Formula, Space group, Case, Functional, Lowest q = 0 optical phonon frequency ν_opt (minus sign if imaginary) [cm-1]
tetragonal AuV8, I4/mmm, "+2% biaxial strain parallel to (001), zero out-of-plane strain", PET-OMat-S (machine-learned potential), 96.40
tetragonal HfMo2Pt2Ti3, I4mm, +2.4% isotropic strain within the (110) plane, DFT-r2SCAN, 62.27